r2SCAN run on amorphous InGaZnO4 (cooled at 270 K/ps), O atom (bonded to 3 In; 2.88 Å from the defect) at an O vacancy holding one H (charge -1; as H on metal; the missing O was bonded to 1 In, 1 Ga and 2 Zn; nearest metals Ga at 1.9 Å, Zn at 2.4 Å, Zn at 2.5 Å, In at 2.9 Å and Ga at 3.4 Å) (remark: not checked against measurements; a learned potential made the glass; it may ionize in a larger cell; metals trap two of the electrons, and in HSE06 such forms are almost never as stable as charge +1; without the cell's charged background, about 0.2 eV higher per unit of positive charge; with the core hole its sign may differ) finished: O 1s BE shift (initial state only) vs. mean O BE of the defect-free film = -0.25 eV, initial-state contribution to the O 1s binding energy shift, referenced to the same atom with no defect present = 0.37 eV
detailed balance with unit sticking on RPBE//rev-vdW-DF2 run on N2(ads) on Mo(111) (remark: the same calculation in rev-vdW-DF2 missed its lab check on binding energies) finished: log10 of the thermal desorption rate constant k_des in s⁻¹ at 200 °C = 12.0, log10 of the thermal desorption rate constant k_des in s⁻¹ at 300 °C = 12.7, log10 of the thermal desorption rate constant k_des in s⁻¹ at 400 °C = 13.2
transition-state theory on ωB97M-V//r2SCAN+rVV10 run on a-HfO2 slab with 6.7 surface OH per nm², reaction O-[C3H9Si]* + Hf(NMe2)4 → O-Hf(NMe2)3* + [C3H9Si]NMe2 (Hf(NMe2)4 = tetrakis(dimethylamido)hafnium) at a full inhibitor layer of hexamethyldisilazane (bound by SiMe3(NHSiMe3) + H* → SiC3H9* + SiC3H11N; 2.5 per nm²), 10 Pa gas pressure, 1.19 nm² cell (remark: not checked against measurements; an unconfirmed saddle; one patch of a glass that a learned potential made; other bonds change too; with estimated vibrations) finished: base-10 logarithm of the unimolecular rate constant from the adsorbed state in s⁻¹ at 250 °C = -8.4
PBEsol run on polar orthorhombic ZrO2 containing Si on 3.12% of cation sites and uncompensated V_O on 3.12% of O sites, unstressed, one Zr31SiO62 special quasi-random structure, single-domain, long axis labelled 1, positive 3 along the polarization relative to the fluorite parent phase (remark: not checked against measurements) finished: C11 = 345 GPa, C22 = 362 GPa, C33 = 331 GPa, C23 = 125 GPa, C13 = 111 GPa, C12 = 145 GPa
ωB97M-V/SMD//B3LYP-D4 run on wet chemical oxidation of the Si-Si bond in silicon (cluster model SiH2(OH)-SiH2SiH3) by aqueous HO2⁻, 3 extra explicit H2O, [etchant] = 1 M, multistep oxidation pathway (remark: this method missed its lab check) finished: G(reactant complex) − G(separated reactants) at 25 °C = -7.3 kJ/mol, Gibbs free energy of the first transition state (Si-O bond formation) relative to the separated reactants at 25 °C = 16.5 kJ/mol, ΔGIM relative to the sum of the isolated reactants (adduct intermediate, T = 25 °C) = -5.8 kJ/mol, free energy of the second transition state (Si–O bond forming, Si–Si and O–O bonds breaking, hydrogen transfer) with respect to the isolated reactants at 25 °C = 14.0 kJ/mol, Gibbs free energy of the product complex relative to the separated reactants at 25 °C = -536.3 kJ/mol
r2SCAN+rVV10 run on Si0.5Ge0.5(100), with OH on each dimer's Si and H on its Ge, on alternate sides of the row, after replacing 1.6 OH per nm² by Cl, 1.23 nm^2 surface supercell (remark: one random arrangement of the alloy) finished: total number of ruptured back bonds in the cell = 0.0
PBEsol run on 4-formula-unit SrTiO3 perovskite supercell with 1 Zr substituted for Ti, +2% biaxially strained (001) layer, P1 symmetry, pseudocubic setting with a ≤ b, single domain, fixed cell at 0 K (remark: the same calculation in r2SCAN+rVV10 missed its lab check; for one orientation of the dopants; seems to include a switch that may be irreversible; the cell is polar, so this may be a frozen ferroelectric's response; omits the quantum motion that keeps real SrTiO3 non-polar) finished: out-of-plane dielectric constant between fields of ±1 MV/cm = 172, out-of-plane polarization change ΔP⊥ under a field of 1 MV/cm applied in the stiffer sense = 4.73 μC/cm2, energy stored per unit volume at a through-thickness field of 1 MV/cm of the stiffer polarity = 2.20 J/cm³
PBE0-D3(BJ)//ωB97X-D3(BJ) run on gas-phase dissociative ionization e⁻ + CH2=C=O → CH2C + O⁺ + 2 e⁻, parent molecule: ketene finished: thermodynamic threshold energy at 0 K = 21.32 eV
r2SCAN+rVV10 run on otherwise H-saturated Si(110), reaction BH3(g) → BH2* + H* (dissociative adsorption) at two top atoms that surface each other across a trough (bare Si and bare Si), periodic surface cell, 1.25 nm² (remark: this method missed its lab check on barriers; no saddle was found) finished: ΔE‡ (from the start of the path) = 0.00 eV
ωB97M-V//ωB97X-D3(BJ) run on gas-phase dissociation CH2Ph⁻ → Ph⁻ + CH2, parent molecule: benzyl radical (remark: not checked against measurements) finished: energy of dissociation at 0 K = 5.04 eV
rev-vdW-DF2//r2SCAN+rVV10 run on bare Ru(0001) surface, inhibitor layer of pentanenitrile (bound by BuCN → C5H8N* + ½ H2), simulation cell cross-section 1.57 nm² (remark: r2SCAN+rVV10 missed its lab check on layers' densities and losses) finished: saturation coverage, until sites run out or further molecules gain over 1.4 eV less than the first = 2.5 molecules per nm²
ωB97M-V//r2SCAN+rVV10 run on OH-covered Cu2O(100) (5.6 bridging OH per nm²), a model for native Cu oxide, H2O adsorbed on a full inhibitor layer of butanethiol (bound by BuSH + OH* → C4H9S* + H2O; 5.6 per nm²), simulation cell cross-section 1.43 nm² (remark: r2SCAN+rVV10 missed its lab check on layers' densities and losses) finished: molecular adsorption energy (negative if bound) = -0.14 eV
DD-RSH-CAM run on α-Si3N4, Fe at an interstitial site (Fe(i)) (remark: a lower state may be missing; this method missed its lab check) finished: highest stable charge q = 2 e, lowest value of q among the stable charge states = -3 e
rev-vdW-DF2 run on atomic F adsorbed on Rh(111) precovered with 13.9 F per nm², 1.01 nm² cell finished: adsorbate net charge from Bader charge analysis = -0.50 e, work function change upon adsorption, ΔΦ = -0.15 eV, ω_max of the adsorbate (harmonic) = 392 cm^-1
PBEsol run on polar orthorhombic (Pca21) ZrO2, (111) film at +2% biaxial strain (remark: not checked against measurements) finished: direction-averaged clamped-strain static permittivity = 29.2, clamped out-of-plane dielectric constant of the film (static) = 27.9, average high-frequency dielectric constant ε∞ = 5.51, ε11^S (static, a = long axis) = 23.8, static dielectric tensor component ε22 at constant strain = 32.2, static dielectric constant along the polar c axis at fixed strain = 31.5
scalar-relativistic ωB97M-V run on an isolated pair of neutral F and Ni atoms, lowest electronic state found, relative to the separate atoms (remark: not checked against measurements) finished: interaction energy at a separation of 0.4 Å = 968.0 eV, interaction energy at a separation of 0.45 Å = 671.3 eV, interaction energy at a separation of 0.5 Å = 475.4 eV, interaction energy at a separation of 0.6 Å = 254.2 eV, interaction energy at a separation of 0.7 Å = 145.4 eV, interaction energy at a separation of 0.8 Å = 86.32 eV
r2SCAN-D4/SMD//B3LYP-D4 run on aqueous cleavage of the Si-O bond of Si(OH)-O at a corner of the cage Si4O6, whose other corners bear H (a cluster model of SiO2) by F⁻, 1 M etchant, 3 more waters treated explicitly, associative channel (remark: this method missed its lab check; the change with temperature is unreliable) finished: log10 of the per-bond transition state theory rate in s⁻¹ at 80 °C in 1 M etchant = 7.0
r2SCAN run on single F-for-O substitution in an amorphous oxide with cation composition In:Ga:Zn = 2:1:2, first shell of the O site before the defect is introduced: Ga at 1.80 Å, Zn at 1.96 Å, In at 2.10 Å (remark: a learned potential made the glass; not checked against measurements; one site in one model) finished: O vacancy filling energy relative to ½F2 (q = 0 empty, q = +1 filled, EF at the CBM, negative if exothermic) = -4.25 eV, O vacancy filling energy relative to ½F2 (q = +2 empty, q = +1 filled, EF at the CBM, negative if exothermic) = -4.18 eV
PBEsol run on N at the Σ11 (113)[1-10] symmetric tilt grain boundary in fcc Cu, one solute atom per 0.85 nm² (remark: only its sign in r2SCAN was checked against measurements) finished: Rice-Wang change in cleavage work per impurity atom (negative when embrittling), impurity at its minimum-energy site on either cleaved surface = -0.59 eV
LDA run on wz-GaN:Zn,W with 6.25% Zn and 2.08% W as percentages of all cation sites, cell and ions relaxed to zero stress, one Ga44Zn3WN48 SQS cell, single ferroelectric domain (remark: not checked against measurements) finished: C11 = 351 GPa, C12 = 137 GPa, C13 = 101 GPa, C33 = 379 GPa, C44 = 90 GPa
PBE0-D3(BJ) on r2SCAN+rVV10 geometries run on a-SiO_x with x = 1.75 (simulation cell: Si40O70), reaction Si-O + NH3 → Si-NH2 + H-O of one molecule with one Si-O bond, attack on the Si of an SiO4 unit at one 1.63 Å bond chosen for a low saddle point, leaving O shared by 2 Si with a bridging angle of 137° (remark: the same calculation in r2SCAN+rVV10 missed its lab check on reaction energies; the glass is a bond-switching model) finished: reaction energy relative to the gas-phase molecule and the pristine glass (negative = exothermic) = -0.02 eV
HISS run on α-quartz SiO2, O vacancy (V(O)), total magnetic moment 1 μB for q = +1 and 0 μB for q = 0, metastable configuration at q = 0 (remark: one charge is never the lowest (negative U); such barriers missed their lab check, and real ones can be far lower) finished: classical electron capture barrier at charge +1 from the configuration coordinate diagram = 0.44 eV, electron capture barrier from Marcus theory (initial charge state +1) = 0.36 eV
optB88-vdW//rev-vdW-DF2 run on dissociation of adsorbed HCHO into adsorbed HCO and H on the Al/Co-terminated CoAl(110) surface (remark: not checked against measurements) finished: reaction energy relative to isolated adsorbed species, without coadsorbate interactions = -0.48 eV
one-shot HSE06 on r2SCAN+rVV10 orbitals and geometries run on a free-standing (111) film of 5 cation layers cut from polar orthorhombic (Pca21) Hf0.5Zr0.5O2, polar axis c, Hf and Zr in alternate planes, 1×2 cell, with 3 × (OH⁻ added on the positive face and H⁺ added on the negative face) per 91 Å² cell (remark: not checked against measurements; sensitive to the arrangement of H) finished: ΔIP vs. bare film (bulk VBM reference, mean of both surfaces) = -1.11 eV